DFT results

We ran DFT-PBEsol on LaAg2Al2 (I4/mmm) and found that its density of states within about 0.2 eV of the Fermi level is 0.640 states/eV per atom, its shear modulus (Hill average) is 30.92 GPa, its Young's modulus (Hill average) is 82.67 GPa, its elastic constant C11 is 129.6 GPa, its elastic constant C12 is 45.59 GPa and its elastic constant C13 is 74.40 GPa.
When Ga8NP7 (P-4m2) is calculated with PET-OMat-S (machine-learned potential), the mean lattice thermal conductivity at 300 K is 51.21 W/(m K), the lattice thermal conductivity across the c axis at 300 K is 52.22 W/(m K), the lattice thermal conductivity along the c axis at 300 K is 49.18 W/(m K) and the mean lattice thermal conductivity at 300 K with a single isotope of each element is 53.64 W/(m K).
We ran DFT-HSE06 on Be2TeO (P-4m2) and found that its density of states within about 0.4 eV of the Fermi level is 0.066 states/eV per atom.
We ran TM on Rb2ZrF4Cl2 (C2/m) and found that its formation energy is -3.02 eV/atom.
Experiment gives unstrained MnGaGe (Cu2Sb type, P4/nmm) a saturation moment per atom of 0.553 μB. We ran AM05 on MnGaGe (P4/nmm) (-2.4% [100] uniaxial strain, lateral dimensions fixed) and found that its magnetic moment is 0.56 μB/atom.
We ran DFT-PBEsol on Li2SiTe3 (Cc) and found that its calculated band gap is 1.53 eV.
We ran DFT-r2SCAN on Ta2Hf2Ru (I4/mmm) and found that its formation energy is -0.13 eV/atom.
We ran DFT-PBEsol on MgZnCdS3 (P1) and found that its transverse speed of sound in a polycrystal is 2.421 km/s and its elastic Debye temperature is 289.0 K.
We ran DFT-PBEsol on HfFe5 (Cmmm) and found that its lowest optical phonon at the zone centre (negative if imaginary) is 122.5 cm⁻¹.
When AgCuAl2O4 (P-6m2) ((0001) in-plane biaxial strain of -3.6%, no out-of-plane cell relaxation) is calculated with LDA+U, the static dielectric constant is 10.0.
When Mg3Zn4Se7 (R3) is calculated with PET-OMat-S (machine-learned potential), the bulk modulus is 51 GPa.
When Nb3CoAl3Ge2 (P-62m) is calculated with DFT-r2SCAN, the resistivity from phonons at 300 K (in the basal plane) is 97.67 μΩ cm, the resistivity from phonons at 300 K (along c) is 53.84 μΩ cm, the electron-phonon coupling constant λ is 0.319 and the electrons' mean free path at 300 K is 5.159 nm.
When cubic Na3PSe4 (I-43m) is calculated with ωB97X, the calculated smallest direct gap is 6.970 eV.
When Sn3PbS2Se2 (C2/m) is calculated with DFT-PBEsol, the formation energy is -0.47 eV/atom.
When ordered MgS0.25Se0.75 (Pm-3m) (+1.6% strain applied along the [110] axis) is calculated with mBJ, the calculated band gap is 2.79 eV.
We ran DFT (LDA) on KScS2 (P-3m1) and found that its shear modulus (Hill average) is 35.63 GPa, its Young's modulus (Hill average) is 89.69 GPa, its elastic constant C11 is 111.1 GPa, its elastic constant C12 is 39.51 GPa and its elastic constant C13 is 32.25 GPa.
When Al3BNP3 (Cm) is calculated with SOGGA, the bulk modulus is 107 GPa.
When YbCo2Ge2 (I4/mmm) is calculated with SCAN, the density of states within about 0.4 eV of the Fermi level is 0.422 states/eV per atom.
When GePbN2O (Cm) is calculated with DFT-PBEsol (remark: doubtful), the hole mass (harmonic mean over directions) is 2.887 m_e.
When VRh (P2/m) (biaxial ε∥ = +1%, (001) plane) is calculated with WC, the density of states within about 0.2 eV of the Fermi level is 0.772 states/eV per atom.
We ran DFT-r2SCAN on AgCu2Al (I-4m2) and found that its density of states within about 0.2 eV of the Fermi level is 0.298 states/eV per atom, its mean Fermi velocity is 10.39 10⁵ m/s, its Drude plasma energy (mean over directions) is 8.419 eV, its Drude plasma energy (in the basal plane) is 8.656 eV, its Drude plasma energy (along c) is 7.923 eV and its resistivity times mean free path, ρλ (mean over directions) is 8.090 10⁻¹⁶ Ω m².
We ran DFT-PBEsol on Ru2Rh2Co (Immm) and found that its volume is 12.8 Å³/atom.
When ZnCd2HgS4 (P-42m) is calculated with rev-vdW-DF2, the formation energy is -0.65 eV/atom.
When Ta3Nb3Cd3Ag (Amm2) is calculated with PET-MAD-S 1.6 (machine-learned potential), the volume is 18.7 Å³/atom.